Simulation summary

## Cr<sub>3</sub>NbHf<sub>2</sub>N<sub>6</sub> (P3m1)
PET-OMat-S (machine-learned potential) results
frequency of the lowest Γ-point optical mode (negative values denote imaginary frequencies): 59.58 cm^-1

## Rh8Ni (I4/mmm)
GFN1-xTB (tight binding) results
frequency of the lowest Γ-point optical mode (negative values denote imaginary frequencies): 89.43 cm^-1